{"compound": "Mg-doped polar orthorhombic Hf0.75Zr0.25O2 (Pca2₁) with Mg on 3.12% of cation sites and charge-compensating vacancies on 1.56% of O sites", "system": "no applied stress, one quasirandom Hf23Zr8MgO63 supercell, single-domain homogeneous reversal by way of the T phase (P4_2/nmc)", "method": "HSE06 on r2SCAN+rVV10 geometries", "remark": "not checked against measurements", "ferroelectric switching barrier [meV per formula unit]": 54.0}
{"compound": "Sr-doped polar orthorhombic HfO2 (Pca2₁) with Sr on 6.25% of cation sites and charge-compensating vacancies on 3.12% of O sites", "system": "(111) film, +2% biaxial strain, Hf30Sr2O62 SQS cell, homogeneous polarization switching with polar and spacer layers interchanged", "method": "r2SCAN+rVV10", "remark": "not checked against measurements; the polar phase is strongly distorted", "ferroelectric switching barrier [meV per formula unit]": 50.6, "total energy change on polarization reversal with the dopant configuration frozen [meV per formula unit]": 36.7, "P_s = ΔP/2 along the c axis [μC cm⁻²]": 32.1, "spontaneous polarization along the film normal [μC cm⁻²]": 18.0}
{"compound": "polar orthorhombic (Pca21) Hf0.5Zr0.5O2", "system": "(101) layer under equibiaxial strain of -3%, one Hf16Zr16O64 special quasi-random cell, domain-wall-free switching through Pbcm with oxygen displaced across the cation layers", "method": "DFT (r2SCAN)", "remark": "not checked against measurements", "ferroelectric switching barrier [meV per formula unit]": 125.1, "P_s = ΔP/2 along the c axis [μC cm⁻²]": 66.5}
{"compound": "Er-doped polar orthorhombic HfO2 (Pca2₁) with Er on 6.25% of cation sites and charge-compensating vacancies on 1.56% of O sites", "system": "(001) layer under equibiaxial strain of 0%, one Hf30Er2O63 special quasi-random cell, domain-wall-free polarization reversal through the tetragonal phase", "method": "HSE06 on r2SCAN+rVV10 geometries", "remark": "not checked against measurements; the tetragonal structure is no minimum here, so the path may pass by others", "ferroelectric switching barrier [meV per formula unit]": 66.7}
{"compound": "wurtzite AlN with Be on 25% of the cation sites and Ge on 25% of the cation sites", "system": "stress-free, one quasi-random Al24Be12Ge12N48 cell, uniform polarization reversal through the layered hexagonal structure", "method": "HSE06 on r2SCAN+rVV10 geometries", "remark": "not checked against measurements", "ferroelectric switching barrier [meV per formula unit]": 373.5}
{"compound": "Ca-doped polar orthorhombic HfO2 (Pca2₁) with Ca on 6.25% of cation sites and charge-compensating vacancies on 3.12% of O sites", "system": "(111) film, equibiaxial strain 0%, one SQS realization (Hf30Ca2O62), lowest unconstrained path found for polarization switching in 32 f.u.", "method": "HSE06 on r2SCAN+rVV10 geometries", "remark": "not checked against measurements", "ferroelectric switching barrier [meV per formula unit]": 36.2}
{"compound": "wurtzite GaN with 8.33% Zn and 8.33% Ti on the cation sublattice", "system": "(0001) film, +2% biaxial strain, Ga40Zn4Ti4N48 SQS cell, homogeneous polarization switching via the h-BN-like structure", "method": "DFT-PBEsol", "remark": "not checked against measurements", "ferroelectric switching barrier [meV per formula unit]": 350.5, "total energy change on polarization reversal with the dopant configuration frozen [meV per formula unit]": 0.6, "P_s = ΔP/2 along the c axis [μC cm⁻²]": 123.9}
{"compound": "Sr-doped polar orthorhombic Hf0.5Zr0.5O2 (Pca2₁) with Sr on 3.12% of cation sites and charge-compensating vacancies on 1.56% of O sites", "system": "(111) layer under equibiaxial strain of +1%, one Zr16Hf15SrO63 special quasi-random cell, domain-wall-free polarization reversal through the tetragonal phase", "method": "r2SCAN+rVV10", "remark": "not checked against measurements", "ferroelectric switching barrier [meV per formula unit]": 47.5, "total energy change on polarization reversal with the dopant configuration frozen [meV per formula unit]": 24.2, "P_s = ΔP/2 along the c axis [μC cm⁻²]": 46.3, "spontaneous polarization along the film normal [μC cm⁻²]": 26.6}
{"compound": "polar orthorhombic (Pca21) ZrO2 with Sr on 6.25% of the cation sites and compensating vacancies on 3.12% of the O sites", "system": "(001) film at 0% biaxial strain, one quasi-random Zr30Sr2O62 cell, uniform polarization reversal with oxygen crossing the cation planes, through Pbcm", "method": "DFT (r2SCAN)", "remark": "not checked against measurements", "ferroelectric switching barrier [meV per formula unit]": 129.7, "total energy change on polarization reversal with the dopant configuration frozen [meV per formula unit]": 0.1, "P_s = ΔP/2 along the c axis [μC cm⁻²]": 63.5}
{"compound": "Eu-doped polar orthorhombic ZrO2 (Pca2₁) with Eu on 6.25% of cation sites and charge-compensating vacancies on 1.56% of O sites", "system": "stress-free, single Zr30Eu2O63 special quasirandom structure, lowest-barrier path found without constraints for polarization reversal in 32 formula units", "method": "DFT (LDA)", "remark": "not checked against measurements", "ferroelectric switching barrier [meV per formula unit]": 13.2}
{"compound": "wz-AlN with O impurities on 6.25% of anion lattice sites, compensated by vacancies on 2.08% of cation lattice sites", "system": "(0001) film at 0% biaxial strain, Al47N45O3 cell, uniform polarization reversal through the layered hexagonal structure", "method": "DFT (r2SCAN)", "remark": "not checked against measurements", "ferroelectric switching barrier [meV per formula unit]": 409.4, "total energy change on polarization reversal with the dopant configuration frozen [meV per formula unit]": 0.0}
{"compound": "wurtzite GaN with Nd on 25% of the cation sites", "system": "stress-free, one quasi-random Ga36Nd12N48 cell, uniform polarization reversal through the layered hexagonal structure", "method": "DFT (r2SCAN)", "remark": "not checked against measurements", "ferroelectric switching barrier [meV per formula unit]": 364.7, "total energy change on polarization reversal with the dopant configuration frozen [meV per formula unit]": 12.6, "P_s = ΔP/2 along the c axis [μC cm⁻²]": 113.1}
{"compound": "polar o-HfO2 with 6.25% of the cations replaced by Ti", "system": "(001) layer under equibiaxial strain of 0%, one Hf30Ti2O64 special quasi-random cell, domain-wall-free polarization reversal through the tetragonal phase", "method": "HSE06 on r2SCAN+rVV10 geometries", "remark": "not checked against measurements", "ferroelectric switching barrier [meV per formula unit]": 65.3}
{"compound": "polar orthorhombic (Pca21) ZrO2 with Zn on 6.25% of the cation sites and Mo on 6.25% of the cation sites", "system": "no applied stress, one quasirandom Zr28Zn2Mo2O64 supercell, single-domain homogeneous reversal by way of the T phase (P4_2/nmc)", "method": "DFT-PBEsol", "remark": "not checked against measurements; probably an upper bound; the tetragonal structure is distorted", "ferroelectric switching barrier [meV per formula unit]": 19.1}
{"compound": "Y-doped polar orthorhombic HfO2 (Pca2₁) with Y on 6.25% of cation sites and charge-compensating vacancies on 1.56% of O sites", "system": "(111) layer under equibiaxial strain of +2%, one Hf30Y2O63 special quasi-random cell, domain-wall-free polarization reversal through the tetragonal phase", "method": "DFT (r2SCAN)", "remark": "not checked against measurements; the tetragonal structure is distorted", "ferroelectric switching barrier [meV per formula unit]": 45.3, "total energy change on polarization reversal with the dopant configuration frozen [meV per formula unit]": 14.0, "P_s = ΔP/2 along the c axis [μC cm⁻²]": 41.6}
{"compound": "wurtzite ZnO with 16.7% Mn on the cation sublattice", "system": "zero stress, one Zn40Mn8O48 SQS supercell, coherent switching path through the planar layered-hexagonal structure", "method": "DFT (LDA)", "remark": "not checked against measurements; a structure has almost no gap, so the k-mesh may be too coarse; an electronic state is unsure; sensitive to the k-mesh or electronic state", "ferroelectric switching barrier [meV per formula unit]": 106.6, "total energy change on polarization reversal with the dopant configuration frozen [meV per formula unit]": -0.3}
{"compound": "Al,H-codoped polar orthorhombic ZrO2 (Pca2₁) with Al on 3.12% of cation sites and H on 1.56% of anion sites", "system": "no applied stress, one quasirandom Zr31AlO63H supercell, single-domain homogeneous reversal by way of the T phase (P4_2/nmc)", "method": "r2SCAN+rVV10", "remark": "not checked against measurements", "ferroelectric switching barrier [meV per formula unit]": 37.3, "total energy change on polarization reversal with the dopant configuration frozen [meV per formula unit]": 14.8, "P_s = ΔP/2 along the c axis [μC cm⁻²]": 51.0}
{"compound": "wurtzite AlN with 12.5% Sr and 12.5% Zr on the cation sublattice", "system": "zero stress, one Al36Sr6Zr6N48 SQS supercell, coherent switching path through the planar layered-hexagonal structure", "method": "DFT (r2SCAN)", "remark": "not checked against measurements", "ferroelectric switching barrier [meV per formula unit]": 219.4, "total energy change on polarization reversal with the dopant configuration frozen [meV per formula unit]": -14.1, "P_s = ΔP/2 along the c axis [μC cm⁻²]": 117.7}
{"compound": "polar orthorhombic (Pca21) Hf0.5Zr0.5O2 with La on 6.25% of the cation sites and Ta on 6.25% of the cation sites", "system": "(001) layer under equibiaxial strain of 0%, one Hf14Zr14La2Ta2O64 special quasi-random cell, domain-wall-free switching through Pbcm with oxygen displaced across the cation layers", "method": "DFT-PBEsol", "remark": "not checked against measurements", "ferroelectric switching barrier [meV per formula unit]": 142.3, "total energy change on polarization reversal with the dopant configuration frozen [meV per formula unit]": 0.0, "P_s = ΔP/2 along the c axis [μC cm⁻²]": 68.4}
{"compound": "wurtzite ZnO with Na on 8.33% of the cation sites and Y on 8.33% of the cation sites", "system": "stress-free, one quasi-random Zn40Na4Y4O48 cell, uniform polarization reversal through the layered hexagonal structure", "method": "HSE06 on r2SCAN+rVV10 geometries", "remark": "not checked against measurements", "ferroelectric switching barrier [meV per formula unit]": 81.0}
{"compound": "wurtzite GaN with Mg on 8.33% of the cation sites and Ti on 8.33% of the cation sites", "system": "(0001) film at 0% biaxial strain, one quasi-random Ga40Mg4Ti4N48 cell, uniform polarization reversal through the layered hexagonal structure", "method": "DFT-PBEsol", "remark": "not checked against measurements", "ferroelectric switching barrier [meV per formula unit]": 432.1, "total energy change on polarization reversal with the dopant configuration frozen [meV per formula unit]": 3.0, "P_s = ΔP/2 along the c axis [μC cm⁻²]": 130.6}
{"compound": "La-doped polar orthorhombic HfO2 (Pca2₁) with La on 6.25% of cation sites and charge-compensating vacancies on 1.56% of O sites", "system": "(111) film, -3% biaxial strain, Hf30La2O63 SQS cell, homogeneous polarization switching with polar and spacer layers interchanged", "method": "r2SCAN+rVV10", "remark": "not checked against measurements", "ferroelectric switching barrier [meV per formula unit]": 60.4, "total energy change on polarization reversal with the dopant configuration frozen [meV per formula unit]": 36.0, "P_s = ΔP/2 along the c axis [μC cm⁻²]": 53.1, "spontaneous polarization along the film normal [μC cm⁻²]": 32.0}
{"compound": "wurtzite AlN with Mg on 8.33% of the cation sites and Si on 8.33% of the cation sites", "system": "(0001) film at +3% biaxial strain, one quasi-random Al40Mg4Si4N48 cell, uniform polarization reversal through the layered hexagonal structure", "method": "DFT (r2SCAN)", "remark": "not checked against measurements", "ferroelectric switching barrier [meV per formula unit]": 218.2, "total energy change on polarization reversal with the dopant configuration frozen [meV per formula unit]": 2.3, "P_s = ΔP/2 along the c axis [μC cm⁻²]": 121.2}
{"compound": "wurtzite AlN with 4.17% Be and 4.17% Si on the cation sublattice", "system": "stress-free, single Al44Be2Si2N48 special quasirandom structure, lowest-barrier path found without constraints for polarization reversal in 48 formula units", "method": "HSE06 on r2SCAN+rVV10 geometries", "remark": "not checked against measurements", "ferroelectric switching barrier [meV per formula unit]": 85.8}
{"compound": "Lu-doped polar orthorhombic ZrO2 (Pca2₁) with Lu on 6.25% of cation sites and charge-compensating vacancies on 1.56% of O sites", "system": "(111) layer under equibiaxial strain of -2%, one Zr30Lu2O63 special quasi-random cell, domain-wall-free polarization reversal through the tetragonal phase", "method": "DFT (r2SCAN)", "remark": "not checked against measurements; probably an upper bound", "ferroelectric switching barrier [meV per formula unit]": 25.2}
{"compound": "polar orthorhombic (Pca21) Hf0.25Zr0.75O2 with Gd on 6.25% of the cation sites and compensating vacancies on 1.56% of the O sites", "system": "stress-free, one quasi-random Zr23Hf7Gd2O63 cell, uniform polarization reversal with oxygen crossing the cation planes, through Pbcm", "method": "r2SCAN+rVV10", "remark": "not checked against measurements", "ferroelectric switching barrier [meV per formula unit]": 135.0, "total energy change on polarization reversal with the dopant configuration frozen [meV per formula unit]": 3.5, "P_s = ΔP/2 along the c axis [μC cm⁻²]": 65.8}
{"compound": "polar orthorhombic (Pca21) ZrO2 with Se on 1.56% of the anion sites", "system": "stress-free, Zr32O63Se cell, uniform polarization reversal with oxygen crossing the cation planes, through Pbcm", "method": "DFT (r2SCAN)", "remark": "not checked against measurements", "ferroelectric switching barrier [meV per formula unit]": 119.8, "total energy change on polarization reversal with the dopant configuration frozen [meV per formula unit]": 0.1, "P_s = ΔP/2 along the c axis [μC cm⁻²]": 64.5}
{"compound": "polar orthorhombic (Pca21) ZrO2", "system": "(101) thin film, -2% biaxial misfit strain, collective polarization reversal with the roles of the polar and spacer layers interchanged", "method": "DFT-PBEsol", "remark": "not checked against measurements", "ferroelectric switching barrier [meV per formula unit]": 41.3, "P_s = ΔP/2 along the c axis [μC cm⁻²]": 59.1}
{"compound": "polar orthorhombic (Pca21) Hf0.5Zr0.5O2 with Se on 6.25% of the anion sites", "system": "stress-free, one quasi-random Hf16Zr16O60Se4 cell, lowest unconstrained path found for polarization reversal in 32 formula units", "method": "HSE06 on r2SCAN+rVV10 geometries", "remark": "not checked against measurements; the path passes a structure below both polar states", "ferroelectric switching barrier [meV per formula unit]": 4.6}
{"compound": "Eu-doped polar orthorhombic Hf0.5Zr0.5O2 (Pca2₁) with Eu on 12.5% of cation sites and charge-compensating vacancies on 3.12% of O sites", "system": "stress-free, single Hf14Zr14Eu4O62 special quasirandom structure, lowest-barrier path found without constraints for polarization reversal in 32 formula units", "method": "DFT (r2SCAN)", "remark": "not checked against measurements", "ferroelectric switching barrier [meV per formula unit]": 66.7}
{"compound": "polar orthorhombic (Pca21) ZrO2 with Ga on 6.25% of the cation sites and compensating vacancies on 1.56% of the O sites", "system": "(001) film at +1% biaxial strain, one quasi-random Zr30Ga2O63 cell, lowest unconstrained path found for polarization reversal in 32 formula units", "method": "r2SCAN+rVV10", "remark": "not checked against measurements; the path passes a structure below both polar states", "ferroelectric switching barrier [meV per formula unit]": 18.5}
{"compound": "Gd-doped polar orthorhombic HfO2 (Pca2₁) with Gd on 6.25% of cation sites and charge-compensating vacancies on 1.56% of O sites", "system": "(001) layer under equibiaxial strain of -2%, one Hf30Gd2O63 special quasi-random cell, domain-wall-free polarization reversal through the tetragonal phase", "method": "HSE06 on r2SCAN+rVV10 geometries", "remark": "not checked against measurements", "ferroelectric switching barrier [meV per formula unit]": 57.8}